Simulation summary

crystal; symmetry; system; functional; remark; formation energy [eV/atom]
Sn2SbPCl2; -; nanosheet; MACE-MPA-0 (machine-learned potential); -; -0.39
ilmenite-type magnesium metastannate; -; -; SevenNet-0 (machine-learned potential); -; -2.12
GaFe6Sb; P-6m2; ferromagnetic order; DFT-PBE; -; 0.01
Pd6FeCr; I4mm; -; DFT-PBEsol; doubtful: it includes the strain energy of another functional's geometry; -0.03